{"compound": "InAl4P4As", "space_group": "R3m", "system": "+2% strain along the [1-100] axis, no transverse cell relaxation", "method": "MACE-MPA-0 (machine-learned potential)", "energy relative to the unstrained cell [meV/atom]": 4.086, "uniaxial stress, positive in tension [GPa]": 2.899}
{"compound": "MnCo", "space_group": "Pmma", "system": "+0.5% biaxial strain in the (001) plane", "method": "MEAM (force field)", "energy relative to the unstrained cell [meV/atom]": 0.435, "mean in-plane stress, positive in tension [GPa]": 1.249}
{"compound": "magnesium carbodiimide (MgCN2)", "space_group": "R-3m", "system": "+1% strain applied along the [0001] axis", "method": "LDA", "energy relative to the unstrained cell [meV/atom]": 1.122, "uniaxial stress, positive in tension [GPa]": 3.756}
{"compound": "wurtzite zinc monosulfide", "system": "-4.5% strain along the [1-100] axis, no transverse cell relaxation", "method": "Stillinger-Weber (force field)", "energy relative to the unstrained cell [meV/atom]": 20.90, "uniaxial stress, positive in tension [GPa]": -9.323}
{"compound": "Mg2AgAlSe4", "space_group": "I-42m", "system": "(001) plane strained biaxially by +2.4%", "method": "LDA", "energy relative to the unstrained cell [meV/atom]": 4.117, "mean in-plane stress, positive in tension [GPa]": 1.114}
{"compound": "CuNbO3", "space_group": "C2/m", "system": "(001) plane strained biaxially by +0.8%", "method": "PBEsol", "energy relative to the unstrained cell [meV/atom]": 0.475, "mean in-plane stress, positive in tension [GPa]": 0.693}
{"compound": "Rb2Ag2SeTe", "space_group": "P-6m2", "system": "(10-10) plane strained biaxially by -1%", "method": "LDA", "energy relative to the unstrained cell [meV/atom]": 0.933, "mean in-plane stress, positive in tension [GPa]": -0.551}
{"compound": "HgBeZn2S2Se2", "space_group": "P2", "system": "applied [001]–[010] shear of +1.5%", "method": "PBEsol", "energy relative to the unstrained cell [meV/atom]": 0.570, "shear stress [GPa]": 0.586}
{"compound": "ZrTiPt2Si2", "space_group": "P-4m2", "system": "-3% biaxial strain in the (001) plane", "method": "r2SCAN", "energy relative to the unstrained cell [meV/atom]": 24.35, "mean in-plane stress, positive in tension [GPa]": -7.278}
{"compound": "CdMgSSe", "space_group": "R3m", "system": "(0001) plane strained biaxially by -1.5%", "method": "PET-OMat-S+D3(BJ) (machine-learned potential)", "energy relative to the unstrained cell [meV/atom]": 3.135, "mean in-plane stress, positive in tension [GPa]": -1.320}
{"compound": "YSc3In2N6", "space_group": "P3m1", "system": "(10-10) plane strained biaxially by +4.5%", "method": "r2SCAN", "energy relative to the unstrained cell [meV/atom]": 57.83, "mean in-plane stress, positive in tension [GPa]": 15.23}
{"compound": "CdIn2SiO6", "space_group": "R3", "system": "(0001) plane strained biaxially by +2.25%", "method": "r2SCAN+D4", "energy relative to the unstrained cell [meV/atom]": 14.32, "mean in-plane stress, positive in tension [GPa]": 8.811}
{"compound": "Ag3AuTeSe", "space_group": "R3", "system": "(0001) plane strained biaxially by +1.6%", "method": "r2SCAN", "energy relative to the unstrained cell [meV/atom]": 2.886, "mean in-plane stress, positive in tension [GPa]": 1.186}
{"compound": "dimagnesium silicate (Mg2SiO4)", "space_group": "P-3m1", "system": "(0001) plane strained biaxially by +3%", "method": "PBEsol", "energy relative to the unstrained cell [meV/atom]": 12.53, "mean in-plane stress, positive in tension [GPa]": 6.024}
{"compound": "Cu2CdSnSeTe3", "space_group": "Cm", "system": "+1.5% uniaxial strain along [010]", "method": "r2SCAN", "energy relative to the unstrained cell [meV/atom]": 1.168, "uniaxial stress, positive in tension [GPa]": 0.861}
{"compound": "Sc2O2Se", "space_group": "P-3m1", "system": "-3% uniaxial strain along [0001], other dimensions held", "method": "PBEsol", "energy relative to the unstrained cell [meV/atom]": 10.35, "uniaxial stress, positive in tension [GPa]": -7.763}
{"compound": "CoAu2CuSn2", "space_group": "Immm", "system": "-0.75% uniaxial strain along [100]", "method": "PET-OMat-S (machine-learned potential)", "remark": "not the ground state", "energy relative to the unstrained cell [meV/atom]": 0.212, "uniaxial stress, positive in tension [GPa]": -0.502}
{"compound": "Sc5Al2N7", "space_group": "R-3m", "system": "+1.5% biaxial strain parallel to (0001), zero out-of-plane strain", "method": "PET-OMAD-S (machine-learned potential)", "energy relative to the unstrained cell [meV/atom]": 7.712, "mean in-plane stress, positive in tension [GPa]": 7.606}
{"compound": "Sc2SbAsO6", "space_group": "R3m", "system": "(10-10) plane strained biaxially by -1.6%", "method": "LDA", "energy relative to the unstrained cell [meV/atom]": 3.014, "mean in-plane stress, positive in tension [GPa]": -2.195}
{"compound": "LuScTe2BrCl", "space_group": "Pmm2", "system": "+3% biaxial strain in the (001) plane", "method": "LDA", "energy relative to the unstrained cell [meV/atom]": 15.45, "mean in-plane stress, positive in tension [GPa]": 2.834}
{"compound": "1T-hafnium(IV) selenide", "space_group": "P-3m1", "system": "+1.6% strain applied along the [1-100] axis", "method": "rVV10", "energy relative to the unstrained cell [meV/atom]": 2.111, "uniaxial stress, positive in tension [GPa]": 1.636}
{"compound": "antimonselite (diantimony triselenide)", "system": "(010) plane strained biaxially by -3%", "method": "HSE06+D3", "remark": "doubtful", "energy relative to the unstrained cell [meV/atom]": 6.860}
{"compound": "C40 CrSi2", "space_group": "P6222", "system": "-2% biaxial strain in the (0001) plane", "method": "BLYP", "energy relative to the unstrained cell [meV/atom]": 10.67, "mean in-plane stress, positive in tension [GPa]": -7.169}
{"compound": "AlN", "space_group": "F-43m", "system": "+4.5% uniaxial strain along [001]", "method": "PBEsol+D3(BJ)", "energy relative to the unstrained cell [meV/atom]": 12.04, "uniaxial stress, positive in tension [GPa]": 9.091}